Computed values

crystal & system & method & Wiberg bond order (WBO) of the silicon–nitrogen bond to the leaving group & WBI(Si–O, new bond) \\
\hline
the second intermediate in the aqueous cleavage of the Si-N bond of Si(NHSiH3)(NH2)2-NH2 (a cluster model of silicon nitride) by acid hydrolysis with H3O⁺ & 3 further explicit waters, etchant at 1 mol/L, associative path; at this point: adduct & ωB97M-V/SMD//B3LYP-D4 & 0.46 & 0.37 \\